First-principles data

## Hf0.5Zr0.5O2 in the monoclinic P21/c structure with 1.56% O-site vacancies, uncompensated, epitaxially strained to the (001) plane of the polar phase at 0% biaxial strain, in its own lowest-energy orientation, single Hf16Zr16O63 SQS
r2SCAN+rVV10 results
remark: not checked against measurements
shortest lattice parameter of the pseudocubic cell: 5.040 Å
middle pseudocubic lattice parameter: 5.247 Å
pseudocubic long-axis length: 5.249 Å

## amorphous SiO2 surface bearing 4.1 OH groups per nm², reaction [C2H3O2]* + HfCp(OMe)3 → OMe* + [C2H3O2]Hf(C5H5)(OMe)2 (HfCp(OMe)3 = (cyclopentadienyl)trimethoxohafnium) at a full inhibitor layer of acetic acid (bound by AcOH + OH* → C2H3O2* + H2O; 3.4 per nm²), less one molecule per cell,, supercell area 1.45 nm², p_gas = 10 Pa
transition-state theory on HSE06-D3(BJ)//r2SCAN+rVV10 results
remark: not checked against measurements; one patch of a glass that a learned potential made; the slab has a lower form; with estimated vibrations
log10[k(250 °C)/s⁻¹] for the adsorbed precursor state reacting: 2.3

## amorphous In-Ga-Zn oxide (In:Ga:Zn = 5:1:3), In atom (neighbours O at 2.01, 2.11, 2.15, 2.20 and 2.28 Å; nearest metal In at 3.30 Å; 4.87 Å from the defect) at an O vacancy (charge +1; the missing O was bonded to 2 In, 1 Ga and 1 Zn; nearest metals In at 2.1 Å, Zn at 2.3 Å, In at 2.6 Å, In at 3.2 Å and Ga at 3.2 Å)
DFT (r2SCAN) results
remark: a learned potential made the glass; it may ionize in a larger cell; this form is never the stable one in HSE06
s contribution to the local spin moment in the PAW sphere: 0.003 electrons
on-site p spin magnetisation within the PAW radius: 0.001 electrons
local d spin magnetization in the PAW sphere: 0.001 electrons

## gas-phase reaction GaH3 + H2O → GaH2(OH) + H2
transition-state theory on PBE0-D3(BJ) results
remark: not checked against measurements; the barrier from the reactants' complex may be much higher
lg(k′/s⁻¹) at 200 °C and 100 Pa coreactant partial pressure, pseudo-first-order: -0.8
lg(k′/s⁻¹) at 300 °C and 100 Pa coreactant partial pressure, pseudo-first-order: 0.0
lg(k′/s⁻¹) at 400 °C and 100 Pa coreactant partial pressure, pseudo-first-order: 0.6

## elemental ruthenium (Fm-3m), Ta substituting for Ru at the (111) coherent twin boundary
RPBE on r2SCAN geometries results
remark: not checked against measurements
ΔE_seg (site adjacent to the fault plane, nearest position, negative = segregation favored): 0.079 eV
ΔE_seg (most favorable site near the fault, negative = segregation favored): -0.051 eV

## gaseous N2F4, name: tetrafluorohydrazine
CCSD(T)//ωB97X-D3(BJ) results
IP_vert: 12.88 eV
adiabatic ionisation energy: 11.68 eV

## a shorted capacitor of tetragonal (P4mm) BaTiO3 (001) between RuO2-ended SrRuO3(001) electrodes, 17 cation planes thick, ending in BaO, cubic perovskite SrRuO3 strained to fit the film, abrupt single-domain model, with Pb in place of all the outermost cations at its top interface, polarized toward the top interface
TASK on r2SCAN+rVV10 geometries results
remark: the same calculation in HSE06 missed its lab check; sensitive to spin
n-type Schottky barrier with polarisation pointing away from the interface: 1.30 eV
EC − EF at the interface that the polarisation points towards: 0.50 eV
Schottky barrier for holes ΦBp (P away from the contact): 1.30 eV
hole injection barrier at the electrode to which the polarization points: 2.10 eV

## slab model of the tetragonal ZrO2 (101) surface (P42/nmc, free-standing, 8 cation layers), indexed with a = 3.6 Å, b = 3.6 Å, c = 5.2 Å, 4 × (O → 2 F) per 45 Å² surface cell on each side
r2SCAN+rVV10 results
remark: not checked against measurements; it may have no barrier to the lower form; only metastable
mean bond length of F bound to 1 cation (at the face with the higher vacuum level): 1.89 Å
mean Bader charge of F bound to 1 cation (at the face with the higher vacuum level): -0.65 e
average M–F_2c bond length at the higher-vacuum-level surface: 2.17 Å
avg. F Bader charge (bound to 2 cations, higher-E_vac face): -0.73 e
average M–F_3c bond length at the higher-vacuum-level surface: 2.23 Å
avg. F Bader charge (bound to 3 cations, higher-E_vac face): -0.78 e

## elementary step BHOC(CF3)(CHC(CF3)(O))* → BH* + hfac* over Rh(111), hfac: hexafluoroacetylacetonate
r2SCAN+rVV10//rev-vdW-DF2 results
remark: the same calculation in rev-vdW-DF2 missed its lab check; the slab's lower magnetic state isn't used
energy barrier for the surface reaction from the adsorbed initial state: 1.40 eV

## amorphous form of InGaZnO4, O atom (bonded to 1 In, 1 Ga and 1 Zn; 3.04 Å from the defect) at interstitial H (charge -1; as a hydroxyl; nearest metals Zn at 2.3 Å, Ga at 2.5 Å, Zn at 2.8 Å, Ga at 2.9 Å and Ga at 3.2 Å)
DFT (r2SCAN) results
remark: not checked against measurements; a learned potential made the glass; it may ionize in a larger cell; metals trap two of the electrons, and in HSE06 such forms are almost never as stable as charge +1; includes a lasting rearrangement of the glass; without the cell's charged background, about 0.2 eV higher per unit of positive charge; with the core hole its sign may differ
O 1s BE shift (initial state only) vs. mean O BE of the defect-free film: -0.13 eV
initial-state oxygen 1s core-electron binding energy minus that of the same atom without the defect: -0.42 eV

## CCCHCHCC(a) → CCCHCCC(a) + H(a) on the Mo(321) facet
RPBE//rev-vdW-DF2 results
energy barrier for the surface reaction from the adsorbed initial state: 1.23 eV

## gaseous W(CO)(NH3), name: ammine(carbonyl)tungsten
ωB97M-V//ωB97X-D3(BJ) results
remark: the triplet is spin-contaminated, so the true gap may differ much
electronic energy of the S = 1 state relative to the S = 2 state: 0.47 eV

## gas-phase dissociative electron attachment e⁻ + AcOEt → CH3CHOC(O)CH3⁻ + H, parent molecule: ethyl acetate
r2SCAN-D4//ωB97X-D3(BJ) results
remark: not checked against measurements
thermochemical threshold at 0 K: 3.65 eV

## Au_i in amorphous Ni50Zr50, atom relaxed after insertion at the largest voids, unweighted mean over sites
RPBE on r2SCAN geometries results
remark: not checked against measurements; a learned potential made the glass; other atoms move most in some hops
transition-state solution energy for the easiest hop, relative to bulk gold: 0.56 eV

## surface formed by adsorbing H atoms on bare bixbyite In2O3(111) at an areal density of 13.5 nm⁻², removal of one surface atom as H2O(g), periodic surface cell, 1.78 nm² in area
rev-vdW-DF2//r2SCAN+rVV10 results
remark: not checked against measurements; a rebuilt layer, which a real surface needn't reach; an upper bound; electrons probably enter the slab's conduction band, so it's sensitive to the cell and method
removal energy at the easiest site found, with any ligands taken from the surface: 1.12 eV

## Ge (Fd-3m) with Sb on 0.463% of the Ge sites (2.0×10²⁰ cm⁻³), periodic array of neutral dopants, at the undoped r2SCAN lattice, no spin-orbit coupling, conduction band edge taken at L
DFT (r2SCAN) results
remark: the same calculation in HSE06 missed its lab check; the sampled k-points may miss some valleys
EF − EV: 0.655 eV
energy upshift ΔE of the fundamental absorption edge: 0.296 eV
m*_opt (electrons): 0.136 m0
plasma energy Ep without background dielectric screening: 1.43 eV

## H-terminated Ge0.875Sn0.125(001)-(2×1) apart from the reaction site, pseudomorphically strained to Ge (−1.9%), reaction SiHCl3(g) → SiHCl2* + Cl* (dissociative adsorption) at the two atoms of one dimer (bare Ge and bare Ge), slab model with a 2.56 nm² lateral cell
rev-vdW-DF2//r2SCAN+rVV10 results
remark: r2SCAN+rVV10 missed its lab check on barriers; a barrierless path may exist; one random arrangement of the alloy
activation barrier from the adsorbed state: 0.51 eV
saddle-point energy relative to the separated reactants: 0.16 eV
barrier for the reverse reaction: 1.35 eV
overall energy barrier (largest rise from any state to a later one): 0.51 eV

## copper (Fm-3m), S hopping between interstitial positions, highest saddle point for 3D diffusion, S coordinated by 6 Cu, host Cu displaced from lattice sites
DFT (r2SCAN) results
remark: rough, from a coarse k-mesh
Ω_rel: 25.4 Å^3

## Ce-substituted Pca2₁ Hf0.5Zr0.5O2, 12.5% of cation sites, biaxially strained (-2%) (001) film, one Hf14Zr14Ce4O64 special quasi-random supercell, monodomain state, direction 1 the long axis and direction 3 the polar axis, with P measured from fluorite
DFT (LDA) results
remark: not checked against measurements
C44: 86 GPa
C55: 92 GPa
C66: 134 GPa

## the reaction CH2CHC* → CHCHC* + H* on Si-terminated IrSi(011) (axes b < a < c)
harmonic transition-state theory on RPBE//rev-vdW-DF2 results
200 °C forward rate constant, log10(k/s⁻¹): 4.1
300 °C forward rate constant, log10(k/s⁻¹): 5.6
400 °C forward rate constant, log10(k/s⁻¹): 6.7
common logarithm of the rate constant of the back reaction in s⁻¹ per site, at 300 °C and unit coverages: 7.2

## a-MoO3 surface (4.1 OH nm⁻²) representing the native oxide of molybdenum, reaction MoCl5 → MoCl4* + Cl* at a full inhibitor layer of ethanol (bound by EtOH + OH* → C2H5O* + H2O; 3.4 per nm²), less one molecule per cell,, supercell area 1.46 nm², p_gas = 10 Pa
transition-state theory on HSE06-D3(BJ)//r2SCAN+rVV10 results
remark: not checked against measurements; from a constrained structure, not a true saddle; one patch of a glass that a learned potential made; the product can fall back, so it assumes a further step that takes 1 s; the top may be a constrained point on the way into the layer; with estimated vibrations
log₁₀ of the net reaction rate per surface site (s⁻¹) at 250 °C, side reactions ignored: -0.3
log₁₀ of the net reaction rate per surface site (s⁻¹) at 400 °C, side reactions ignored: -3.5
log₁₀ of the net reaction rate per surface site (s⁻¹) at 550 °C, side reactions ignored: -5.5

## Hf(OEt)4 adsorbed on β-Si3N4(0001) with 6.0 NH2 and 6.0 NH per nm², adsorbed without dissociation, 0.67/nm²
RPBE-D3//r2SCAN+rVV10 results
remark: not checked against measurements; counts from the monomer, though the vapour can be largely dimers
adsorption energy (negative if bound): -1.35 eV

## Si0.5Ge0.5(100)-(2×1) with its dimer atoms each bearing one Cl, etch step (*Si)SiCl3 + Cl(g) → *Si• + SiCl4(g) (Cl• breaking the last Si-Si back bond; once the site has reacted with 2 Cl2), periodic surface cell, 1.22 nm² in area
RPBE//r2SCAN+rVV10 results
remark: r2SCAN+rVV10 missed its lab check on barriers; includes the strain of a crowded layer; one random arrangement of the alloy; semilocal DFT tends to lower or remove radicals' barriers; without the halogen atom's spin-orbit coupling
transition-state energy vs. reactants at infinite separation: 0.38 eV

## surface reaction HCHO_ads → HCO_ads + H_ads on CoAl(110), Al/Co termination
rev-vdW-DF2 results
remark: this method missed its lab check
energy barrier for the surface reaction from the adsorbed initial state: 0.07 eV
transition-state energy relative to the gas-phase reactant: -1.67 eV